Crystal; Symmetry; System; Method; Remark; Result
cesium nickel chloride Cs2NiCl5; I4mm; neutral missing chlorine atom (site 1 of 2), 32-atom simulation cell, with respect to the elemental phases; PBEsol; -; ΔEf 0.72 eV
Ba2IrZnO6; Fm-3m; -; HLE16; not the ground state; maximum local spin moment 1.432 Bohr magnetons
MnC2O6; R-3; 2D sheet, 2-layer; HISS; -; CBM depth below vacuum 5.89 eV
zirconium niobium carbide Zr4NbC4; I4/m; (001) slab, 7.0 Å thick; HSE06; doubtful: it includes the strain energy of another functional's geometry; surface energy per unit area 1.74 J m-2
Mg-Sc-Ni compound MgSc2Ni; P4/mmm; -; LDA; -; "DOS near EF (about ±0.2 eV) 0.800 states/eV per atom; avg. Fermi velocity vF 3.267 10⁵ m/s"
calcium nickel aluminum silicide Ca2Ni4AlSi3; C222; antimony-for-silicon substitution (4-fold site), 1 of 9 replaced; PBEsol; -; energy of substitution 0.33 eV
Mg-V-Rh compound Mg5VRh6; Cmmm; (010) slab, 12.9 Å thick; PBEsol; -; DOS near EF (about ±0.2 eV) 0.466 states/eV per atom
ZrSnS3Se; Imm2; Ga substituting for Sn, 1 in 4; LDA; doubtful: it includes the strain energy of another functional's geometry; energy of substitution 0.13 eV
Pt-In compound Pt2In3; P-3m1; gold-for-platinum substitution, 1 of 18 replaced; r2SCAN+SOC; doubtful: it includes the strain energy of another functional's geometry; energy of substitution 0.86 eV
Fe-Ni-Ga compound Fe3Ni4Ga; I4/mmm; (100) slab, 8.8 Å thick; SevenNet-l3i5 (machine-learned potential); -; surface energy per unit area 1.99 J m-2
Hf5Ti3C8; P1; neutral Ti-on-Hf antisite (site 3 of 5), 48-atom cell; HSE06; -; DOS near EF (about ±0.4 eV) 0.105 states/eV per atom
hafnium silicide Hf2Si; I4/mcm; rhodium-for-silicon substitution, 1 of 8 replaced; HSE06; -; energy of substitution 1.28 eV
calcium magnesium platinum phosphide Ca2MgPt7P3; I-4m2; neutral platinum-on-phosphorus antisite defect (4-fold site), 26-atom simulation cell, with respect to the elemental phases; r2SCAN; -; ΔEf 2.86 eV
Sr-Rh-Zn compound Sr3Rh2Zn; R-3c; lanthanum-for-strontium substitution, 1 of 12 replaced; r2SCAN; -; "cell length a 8.724 angstrom; c 14.98 angstrom; average bond length at the dopant site (6 nearest neighbors) 3.043 angstrom; per-atom volume change ΔV/V0 -0.606 %"
cadmium zinc sulfide CdZn2S3; Cm; aluminum-for-cadmium substitution (site 2 of 2), 1 of 6 replaced; MACE-MPA-0 (machine-learned potential); -; energy of substitution -1.01 eV
ordered Mg0.5Cd0.25Zn0.25Te; R3m; (11-20) slab, 4.5 Å thick; HISS; -; theoretical bandgap 3.58 eV
TeP2O6F2; P-3; neutral F vacancy, 33-atom cell, from the pure elements; HSE06+D3(BJ); doubtful: it includes the strain energy of another functional's geometry; ΔEf 5.15 eV
La-Sc-Pd-Ga compound LaScPd2Ga2; P-3m1; (10-10) slab, 11.5 Å thick; vdW-DF; doubtful; DOS near EF (about ±0.2 eV) 0.847 states/eV per atom
Ba-Mg-Cu compound BaMgCu2; P63/mmc; (10-10) slab, 7.8 Å thick; PET-MAD-S 1.6 (machine-learned potential); -; surface energy per unit area 0.96 J m-2
Hf3Mo2Pd; Cmmm; (010) surface, 13.7 Å film; MACE-MPA-0 (machine-learned potential); -; surface energy per unit area 2.30 J m-2
Mg-Pd compound Mg5Pd; P4/mmm; neutral missing palladium atom, 24-atom simulation cell, Pd-rich chemical potentials; vdW-DF-cx; doubtful: it includes the strain energy of another functional's geometry; ΔEf 1.75 eV
WTe2; -; Sb substituting for Te in a sheet, 1 in 24; MACE-MPA-0 (machine-learned potential); -; energy of substitution 0.39 eV
MgV4AlC2; P-6m2; Ge substituting for Al, 1 in 4; HSE06; -; DOS near EF (about ±0.4 eV) 0.437 states/eV per atom
La4H8BrCl3; Pm; -; r2SCAN+D3(BJ); -; "directionally averaged hole effective mass (harmonic mean) 0.521 m_e; excess enthalpy over a mechanical mixture of R-3m LaH2Br and R-3m LaH2Cl 0.561 meV/atom"